First-principles data

Calculations on the (11-20) facet of BaPtTeO6 [P312] (10.5 Å film) with DFT-PBEsol (remark: doubtful: the cells may differ in a second way, such as a distortion that only some of them made, so their differences needn't come from the stated change) yield an electron affinity of 4.95 eV.